formula; case; theory; remark; result
thermal ALD of iridium from (ethylcyclopentadienyl)(1,3-cyclohexadiene)iridium(I) and HCHO on Ir(111); doses: 10 Pa for 2 s then 100 Pa for 10 s, with 5 s purges, chd: 1,3-cyclohexadiene; a mean-field microkinetic model on optB88-vdW//rev-vdW-DF2 (worse than guessing on published processes); "this model missed its lab check; the model has no sink for the precursor's carbon, so any that stays limits growth; no growth of Ir, with solid C favoured; that may be false, as this functional puts deposition too far uphill; not yet steady"; net Ir growth per cycle (100 °C) 0.0062 atoms/nm²
N-doped Pca2₁ Hf0.5Zr0.5O2 with N substituting on 3.12% of the anion sublattice and compensating O vacancies on 1.56% of O sites; (001) film, in-plane biaxial strain 0%, a single quasi-random Hf16Zr16O61N2 configuration; DFT-r2SCAN; not checked against measurements; "lattice constant a 5.262 Å; lattice constant b 5.053 Å; lattice constant c 5.095 Å"
non-crystalline In–Ga–Zn oxide with [In]:[Ga]:[Zn] = 1:3:6; "O atom (bonded to 1 Ga and 3 Zn; to 1 In, 1 Ga and 2 Zn without the defect; 3.33 Å from the defect) at interstitial H (charge +1; as a hydroxyl; nearest metals Ga at 2.3 Å, Zn at 2.5 Å, In at 2.6 Å, In at 2.9 Å and Ga at 2.9 Å)"; DFT-r2SCAN; "not checked against measurements; a learned potential made the glass; without the cell's charged background, about 0.2 eV higher per unit of positive charge; with the core hole its sign may differ"; "initial-state O 1s binding-energy shift (relative to its element's mean in the defect-free film) -0.33 eV; initial-state O 1s binding-energy shift (relative to the same atom without the defect) -0.18 eV"
O_3≡Si• defect near the interface of SiO2 on the polar faces of 4H-SiC; 4.6 Å into the amorphous SiO2 from interface 1, the Si face, (0001), of 4H-SiC against SiO2, total charge 0, reaction: Si• + HF → Si-F + H; r2SCAN+rVV10; "one path at one site in one model; the released atom ends up bonded, not free; an end point may not be fully relaxed; the reactants have a lower arrangement; not checked against measurements"; energy of the initial state relative to the neutral dangling bond alone and HF in the gas -0.36 eV
otherwise H-passivated 4H-SiC(000-1); reaction SiCl4(g) → SiCl3* + Cl* (dissociative adsorption) at two neighbouring top atoms (bare C and bare C), lateral cell area of 0.98 nm²; r2SCAN+rVV10; -; "Si-C distance at the transition state (a bond that the reaction forms) 3.09 Å; Cl-C distance at the transition state (a bond that the reaction forms) 2.44 Å; Si-Cl distance at the transition state (a bond that the reaction breaks) 2.09 Å; lower bound on the transition state's imaginary frequency 319 cm-1"
SiH3Cl adsorbed on Si-terminated CoSi2(111); -; detailed balance with unit sticking on optB88-vdW//rev-vdW-DF2; the same calculation in rev-vdW-DF2 missed its lab check on binding energies; "log10 of the desorption rate constant in s⁻¹ (200 °C) 11.7; log10 of the desorption rate constant in s⁻¹ (300 °C) 12.1; log10 of the desorption rate constant in s⁻¹ (400 °C) 12.4"
monoclinic hafnium oxide; point defect v_O, energetically preferred configuration in each charge state; DFT-r2SCAN; not checked against measurements; "transition level above valence band (+2/+1) 2.85 eV; pressure coefficient of the transition level's height above the valence band (+2/+1) -10 meV/GPa; pressure coefficient of the transition level's depth below the conduction band (+2/+1) 16 meV/GPa"
InGaZnO4 (R3m) containing 3.1×10²¹ cm⁻³ of Ti_Zn defects (25% of Zn sites); Ga and Zn ordered into distinct layers, neutral dopants in a periodic supercell, r2SCAN lattice constants of the pristine crystal; DFT-r2SCAN; not checked against measurements; "mean linear lattice strain if the cell were freed 0.629 %; lattice strain along c if the cell were freed 0.445 %; lattice strain perpendicular to c if the cell were freed 0.720 %; linear lattice strain per dopant density 2.05 Å³; theoretical change in the band gap from the dopants' lattice strain alone -0.068 eV"
amorphous In2O3; "O atom (neighbours In at 2.06 Å (which has 4 O), In at 2.21 Å (4 O), In at 2.24 Å (5 O); 2.84 Å from the defect) at an O vacancy (charge 0; the missing O was bonded to 3 In; nearest metals In at 1.7 Å, In at 2.0 Å, In at 2.6 Å, In at 3.8 Å and In at 3.8 Å), broadening = 1 eV, energy calibrated to expt. ZnO peak"; r2SCAN with a full core hole; "such values missed their lab check; a learned potential made the glass; it may ionize in a larger cell"; "peak energy of the O K-edge absorption (5th of 6 peaks) 542.5 eV; peak energy of the O K-edge absorption (6th of 6 peaks) 546.8 eV"
reduced-density amorphous InGaZnO4 (ρ = 5.24 g cm⁻³); "O atom (bonded to 1 In and 2 Ga; 2.81 Å from the defect) at an O vacancy holding one H (charge -1; as H on metal; the missing O was bonded to 2 Ga and 1 Zn; nearest metals Ga at 1.8 Å, Ga at 1.9 Å, Zn at 2.4 Å, Zn at 3.1 Å and Zn at 3.3 Å)"; DFT-r2SCAN; "not checked against measurements; a learned potential made the glass; metals trap two of the electrons, and in HSE06 such forms are almost never as stable as charge +1; without the cell's charged background, about 0.2 eV higher per unit of positive charge; with the core hole its sign may differ"; "initial-state O 1s binding-energy shift (relative to its element's mean in the defect-free film) 0.52 eV; initial-state O 1s binding-energy shift (relative to the same atom without the defect) 0.20 eV"
reaction Co(CH3C(CH2)CH3)(tmeda)Cl* → Co(tmeda)Cl* + CH3C(CH2)CH3* on Al/Co-terminated CoAl(110); tmeda: tetramethylethylenediamine; optB88-vdW//rev-vdW-DF2; "this method puts whole depositions too far uphill; a bond is so stretched that an adsorbate may be little more than its pieces"; reaction energy (each species adsorbed separately) -1.14 eV
amorphous In-Ga-Zn oxide (In:Ga:Zn = 2:1:2); "O atom (bonded to 2 In, 1 Ga and 1 Zn; 3.56 Å from the defect) at an O vacancy (charge +2; the missing O was bonded to 2 In and 2 Zn; nearest metals In at 2.4 Å, Zn at 2.7 Å, In at 2.8 Å, Zn at 3.2 Å and In at 3.6 Å)"; HSE06 on r2SCAN geometries; "such values missed their lab check; a learned potential made the glass; includes a lasting rearrangement of the glass"; quadrupole coupling C_Q of ¹⁷O 1.85 MHz